[r²SCAN on r²SCAN+rVV10 geometries] Ru(0001) with a quarter monolayer of atomic oxygen adsorbed at hcp hollows in a (2×2) arrangement, surface Ru atom (bonded to O and 9 Ru, and to Mo of the adsorbate; 1.2 Å below the adsorbate-free surface's top heavy atom; one of 2 alike) beside reacted Mo(C6H6)2 (split into C6H6Mo (on O and Ru) and C6H6 (with no bond to the surface)), adsorption density 0.99 nm⁻² (remark: other products may be lower): Bader charge of Ru (ground state) = 0.04 e, Bader charge of Ru (with the core hole, counting its charge) = -0.26 e